- Si–N bond cleavage by H<sub>3</sub>PO<sub>4</sub> together with H<sub>3</sub>O⁺ in the silicon nitride cluster model Si(NHSiH<sub>3</sub>)F<sub>2</sub>-NHSiH<sub>3</sub> in aqueous solution, associative mechanism, 3 additional explicit waters, preformed etchant complex at 1 mol/L: LC-ωPBE-D3(BJ)/SMD//B3LYP-D4 (remark: this method missed its lab check; the change with temperature is unreliable; ωB97M-V's Si-N barriers are far below those from measured etch rates) common logarithm of the transition-state theory (TST) rate per bond per second with 1 molar pre-associated etchant at 80 °C 3.8, common logarithm of the transition-state theory (TST) rate per bond per second with 1 molar pre-associated etchant at 160 °C 3.7